Computed values

DFT (r2SCAN) gives monoclinic GaGeO3 (No. 9) a net magnetic moment of 0.00 μB per atom.
DFT (r2SCAN) predicts that Fe2Co3Ga (P-3m1) has a density of 8.69 g/cm³, an energy above competing phases of 6 meV/atom, a cohesive energy of 4.62 eV/atom and a states at Fermi level of 0.19 per eV per atom.
hybrid DFT (HSE06) predicts that trigonal BaSb2O6 (No. 162) has a calculated least direct gap of 4.99 eV.
r²SCAN+rVV10 predicts that monoclinic Ge3AsP2 (No. 12) has a density of 4.41 g/cm³, an energy above competing phases of 1 meV/atom and a cohesive energy of 3.75 eV/atom.
r²SCAN, with independent particles predicts that tetragonal Hf2PdH2 (No. 139) has a film's extinction coefficient k at 365 nm of 1.58 and a film's refractive index n at 365 nm of 2.53.
hybrid DFT (HSE06) gives monoclinic Zn3In2Te6 (No. 5) (temperature: 300) a lattice thermal conductivity in its best direction at 300 K by the Boltzmann equation in HSE06 of 3.98 W/(m K), a mean lattice thermal conductivity with one isotope of each element at 300 K by the Boltzmann equation in HSE06 of 3.85 W/(m K), a share of the heat-carrying phonons' scattering that is by four-phonon collisions at 300 K by the Boltzmann equation in HSE06 of 10.2 %, a free path beyond which half of the heat is carried at 300 K by the Boltzmann equation in HSE06 of 100.0 nm, a lattice thermal conductivity along a at 300 K by the Boltzmann equation in HSE06 of 3.86 W/(m K) and a lattice thermal conductivity along b at 300 K by the Boltzmann equation in HSE06 of 3.71 W/(m K).
r²SCAN+rVV10 predicts that monoclinic Rb5Bi2Sb2 (No. 12) has a calculated band gap of 0.00 eV.
r²SCAN+rVV10 predicts that the (213) tetragonal In3Se4 surface (No. 121) has a surface energy of 0.27 J/m².
r²SCAN+U predicts that orthorhombic BiMnInO5 (No. 55) has a net magnetic moment of 0.00 μB per atom.
r²SCAN+rVV10 predicts that the (0001) rhombohedral GeS2 surface (No. 166) has a surface energy of 0.15 J/m².
DFT (r2SCAN) gives Na3PO4 (Pmn21) a largest coupling of a longitudinal thickness vibration of 9.9 %, a largest longitudinal piezoelectric strain coefficient of 12.8 pC/N, a largest longitudinal piezoelectric stress coefficient of 0.63 C/m², a largest transverse coefficient e31,f of a clamped film of 0.62 C/m², a largest longitudinal piezoelectric voltage coefficient of 238.5 mV m/N and a largest harvesting figure e31,f²/ε of 8.4 GPa.
DFT (r2SCAN) gives trigonal Mo2Si (No. 162) a phonon-limited resistivity at 300 K along the best direction in r2SCAN, with any correction for spin-orbit coupling of 27.57 μΩ cm.